DFT results

Formula; Space group; System; Method; Remark; Result
Na4Ga3Ge3O12Br sodalite; -; -; DFT (r2SCAN); without LO-TO splitting; maximum zone-center phonon frequency (no LO-TO splitting) 882 cm^-1
SmAgPb; P63mc; holes; r²SCAN + spin-orbit coupling; The undoped crystal's own electrons and holes change the coefficient by 10 μV/K or more up to 10²⁰ per cm³ at 300 K, up to 10²⁰ at 600 K and up to 10²¹ at 900 K, and the second set's often at heavier doping and lower temperature too. Those values, of which some even have their sign reversed, hang on the overlap, and on giving electrons and holes the same relaxation time. r2SCAN can close a real gap. In the DFT code and without spin-orbit coupling, HSE06 gives these bands no gap; "900 K Seebeck coefficient when doped to 1e+18 carriers per cubic centimeter -32 μV K⁻¹; 900 K Seebeck coefficient when doped to 1e+19 carriers per cubic centimeter -32 μV K⁻¹; 900 K Seebeck coefficient when doped to 1e+20 carriers per cubic centimeter -27 μV K⁻¹; 900 K Seebeck coefficient when doped to 1e+21 carriers per cubic centimeter 32 μV K⁻¹"